Computed values

formula, case, functional, smallest Si-W spacing around the Si solute [angstrom], Bader charge of the Si solute [e], Voronoi volume of the Si solute [Å^3]
Si at the bcc W Σ9 (221)[1-10] symmetric tilt GB, "most stable site, one solute atom per 0.90 nm²", r2SCAN meta-GGA, 2.44, -0.60, 14.1